DFT (PBE) predicts that InGaAlSb3 [P3m1, trigonal] (uniaxial [1-100] strain of -2%) has an energy relative to the unstrained cell of 2.409 meV/atom and a uniaxial stress, positive in tension of -1.250 GPa.
PET-OMat-S (machine-learned potential) gives AsNbO4 [Cmmm, orthorhombic] a volume of 13 Å³ per atom.
DFT (PBEsol) gives ordered Sr0.5Ba0.5TiO3 [P4/mmm, tetragonal] a density of 5.681 g/cm³, a mean distance to the nearest neighbour of 2.119 Å, a lattice constant a of 3.935 Å, a lattice constant c of 7.866 Å and a mean distance from the Ti site to its 6 nearest neighbours of 1.967 Å.
PBE+D3(BJ) gives zinc-blende GaSb [F-43m] (+3% uniaxial strain along [001]) an energy relative to the unstrained cell of 4.490 meV/atom and a uniaxial stress, positive in tension of 1.745 GPa.
r2SCAN meta-GGA gives beta-molybdenum diboride [R-3m, rhombohedral] (remark: doubtful: it includes the strain energy of another functional's geometry) an energy of formation of -0.4 eV per atom. As measured, MoB2 (hexagonal, P6/mmm) has a formation enthalpy of -96.3 kJ/mol, or -0.333 eV/atom (298 K).
Stillinger-Weber (force field) predicts that Hg3SeTe2 [P3m1, trigonal] has an elastic constant C44 of 13.99 GPa, a Poisson's ratio (Hill average) of 0.345, a longitudinal speed of sound in a polycrystal of 2.840 km/s, a transverse speed of sound in a polycrystal of 1.380 km/s and an elastic Debye temperature of 145.7 K.
CHGNet 0.3.0+D3(BJ) (machine-learned potential) predicts that TiGeO4 [P-42_1m, tetragonal] ((001) in-plane biaxial strain of -2.25%) has an energy relative to the unstrained cell of 10.27 meV/atom and a mean in-plane stress, positive in tension of -7.624 GPa.
PBE+D3(BJ) gives Mo3ReS8 [Imm2, orthorhombic] ((010) in-plane biaxial strain of +0.5%) a longest distance from Mo to its first shell of neighbours of 2.441 Å and a strain normal to the (010) plane of -0.232 %.
PBE+D4 predicts that ordered Cd0.5Zn0.5O [R3m, rhombohedral] ((11-20) in-plane biaxial strain of +1%) has a lowest optical phonon at the zone centre (negative if imaginary) of 56.98 cm⁻¹.
DFT-LDA gives HFeO2 [P-1, triclinic] a calculated band gap of 0.5 eV.
DFT (PBEsol) gives HgAs2O6 [P-31m] (+2.25% biaxial strain in the (0001) plane, other dimensions held) a calculated band gap of 0.4 eV.
TPSS gives ZrMoCN [P3m1, trigonal] a calculated band gap of 0.0 eV.
DFT (PBEsol) predicts that SnGe [P-6m2] (+3% biaxial strain in the (11-20) plane, other dimensions held) has a density of states within about 0.2 eV of the Fermi level of 0.074 states/eV per atom, an energy relative to the unstrained cell of 18.55 meV/atom and a mean in-plane stress, positive in tension of 3.359 GPa.
PBE+U gives LiMn2N2F2 [Cm, monoclinic] ((001) in-plane biaxial strain of +1%) (remark: not the ground state) a net moment of 1.0 μB per atom.
DFT (PBEsol) predicts that P2O5 [Fdd2] has an energy of formation of -2.0 eV per atom. When it is measured, the formation enthalpy is -3096 kJ/mol for P4O10, or -2.292 eV/atom (orthorhombic, 298 K).
r2SCAN meta-GGA gives Y3InN4 [R-3m] a volume of 14 Å³ per atom.